Mg3SbAs (space group P3m1, #156) | HSE06 | calculated band gap E_g 1.0 eV
(31-1) Cu5Li2S5 surface (space group C2, #5) | PBEsol | E_surf 0.4 J m⁻²
Li2TiO3 (space group Fddd) | r2SCAN+U | modulus of rigidity 82 GPa | elastic modulus 202 GPa
ScBiTe3 (space group Pnma, #62) | r2SCAN+rVV10 | bulk modulus K 31 GPa
Zn5O4S (space group P6_3/mmc, #194) | r²SCAN | ΔE_f -1.2 eV/atom
(310) Mg23Sr6Na surface (space group Fm-3m, #225) | r²SCAN | E_surf 0.6 J m⁻²
CuNd2BaO5 (space group Pnma, #62), temperature: 300 | Boltzmann equation in the hybrid HSE06 (remark: without scattering by spins) | orientation-averaged phonon thermal conductivity at 300 K calculated with the HSE06 hybrid functional 1.95 W/(m K) | lattice contribution to the thermal conductivity at 300 K, minimized over direction (Boltzmann equation, HSE06 hybrid functional) 1.76 W/(m K) | κ_L,max/κ_L,min at 300 K (HSE06, BTE) 1.28
NbDy2NaO6 (space group P2_1/c, #14), gap: G0W0 | derived from HSE06, and from the Bethe-Salpeter equation (on r2SCAN's bands, from G0W0's gap), with any spin-orbit correction | excitation energy of the lowest optically active exciton, including any spin-orbit correction 4.80 eV
2H-AlAuO2 | HSE06 | calculated minimum direct band gap 2.64 eV
InCd2NaS4 (space group I-42m, #121) | r2SCAN, averaged at 300 K, over all directions | mean hole effective mass m_h* 1.02 mₑ
SnGe2O6 (space group P4_2/mnm, #136) | r²SCAN | r2SCAN high-frequency relative permittivity 4.09
(211) half-Heusler CaLiP surface (space group F-43m, #216) | r²SCAN | E_surf 0.9 J m⁻²
Fr2GeO3 (space group C2/m, #12) | r²SCAN | bulk modulus K 29 GPa
Ti13ScN16 (space group P4/mmm, #123) | r²SCAN | total magnetic moment per atom 0.0 μ_B/atom
HgCsSb (space group I4/mmm, #139) | r2SCAN with spin-orbit coupling | r2SCAN spin splitting at the valence band maximum 0.000 meV | linear spin-splitting coefficient at the valence band maximum (r2SCAN) 0.00 eV Å | Rashba character of the spin texture around the valence band maximum in r²SCAN 0.00 % | spin splitting at the bottom of the conduction band with the r2SCAN meta-GGA 0.000 meV | linear-in-k spin-splitting parameter of the conduction band edge from r²SCAN 0.00 eV Å
ScSbO4 (space group P21/c), (011) surface | r²SCAN | E_surf 1.2 J m⁻²
HfCuRbS3 (space group Cmcm, #63) | r²SCAN | volume 22 Å³/atom
SnRuMn (space group Cmcm, #63) | r²SCAN | site magnetic moment (max.) 3.83 Bohr magnetons | magnetic polarization J 0.00 T | magnitude of the spin polarization at the Fermi level 0.00 % | E(lowest non-FM order) − E(FM) -53 meV per magnetic atom
V2ZnK2O7 (space group P-42_1m, #113) | HSE06 | calculated minimum direct band gap 4.87 eV
(100) Ag2BaGeS4 surface (space group I-42m, #121) | r²SCAN | E_surf 0.4 J m⁻²
YTm3O6 (space group Ia-3, #206) | HSE06 (remark: 4f levels left out) | calculated band gap E_g 5.7 eV
(102) ordered In2.5Ga0.5Pb2 surface (space group P4/m, #83) | r²SCAN (remark: perhaps lowered by a distortion) | E_surf 0.3 J m⁻²
stannite Cu2CdSiTe4 (space group I-42m), temperature: 600, bands: hse06, carriers: electrons, doping: 19 | AMSET without the carriers' screening of phonons (r2SCAN's bands fitted to HSE06's, with spin-orbit coupling) | 1/τ_POP (electrons, pure crystal, 600 K) 31.1 per ps | AMSET thermopower at n = 10¹⁹ cm⁻³ and T = 600 K -275 uV/K
Ca4CoHf5Ti5TaO28 (space group P1) | r2SCAN+rVV10 | bulk modulus K 174 GPa